First-principles data

| crystal | system | theory | remark | equilibrium charge state for EF = E_VBM of a-In2O3 [e] | most stable charge state when EF lies at the CBM of a-In2O3 [e] |
|---|---|---|---|---|---|
| Hf on In's site with added H near the interface of amorphous HfO2 on amorphous In2O3 | 3.0 Å into the amorphous In2O3 from interface 1 | TASK | one site in one model; shallow levels aren't counted; includes a wider rearrangement of the stack | 4 | 2 |